First-principles data

| formula | space group | case | theory | remark | electron effective mass [m_e] |
|---|---|---|---|---|---|
| Al4BSb5 | I-4m2, No. 119 | - | LAK | - | 0.16 |
| C4O6 | P21/c, No. 14 | - | HSE06+D3(BJ) | - | 0.73 |
| C11H17NS3 | P1, No. 1 | - | LDA | doubtful | 5.91 |
| BaCaNH | P63mc, No. 186 | +2.4% strain applied along the [0001] axis | LDA | - | 3.44 |
| Ba4YSbO8 | Cmmm, No. 65 | - | TASK | doubtful | 0.56 |
| Ga2Si2O7 | C2/m | -2.4% uniaxial strain along [001] | GLLB-SC | doubtful: the differences between the cells may be largely numerical noise or rounding | 0.43 |
| K3Tl2Br5 | I4/mmm, No. 139 | - | r2SCAN | - | 0.40 |
| La2SiO5 | C2/c, No. 15 | (001) plane strained biaxially by +1.5% | HSE12s | - | 0.67 |